DFT results

Calculations on Ir2TeSeF2 (space group P3m1) (P3m1 order with 25% unlike pairs) with LDA (remark: doubtful: it includes the strain energy of another functional's geometry) yield an energy difference ΔE with respect to the P3m1 arrangement having 50% dissimilar-atom pairs of 324.1 meV/atom.